We ran DFT (PBEsol) on Sc3GeN (Pm-3m, cubic) and found that its volume is 16 Å³/atom.

When V4Pd (Fmmm) (at 4 GPa) is calculated with DFT (r2SCAN), the volume is 13 Å³/atom.

We ran HISS on Ti2TaV3C4 (P-3m1, trigonal) (at 12 GPa) (remark: doubtful: the cell isn't fully relaxed) and found that its volume is 11 Å³/atom.

When Hf2V7C6 (P1) is calculated with PET-OMAD-S (machine-learned potential), the volume is 11 Å³/atom.